DFT results

the transition state of the gas-phase protolysis Cu(dmap)2 + N2H4 → Cu(NH2NH)(dmap) + Hdmap, doublet path; Hdmap: 1-dimethylamino-2-propanol, dmap: 1-dimethylamino-2-propoxide; ωB97X-D3(BJ); breaking Cu–N bond length 2.07 Å; Mayer bond order of the breaking Cu–N bond 0.57; breaking H–N bond length 1.22 Å; Mayer bond order of the breaking H–N bond 0.56; incipient Cu–N bond distance 2.03 Å; Mayer bond index for the forming Cu-N bond 0.60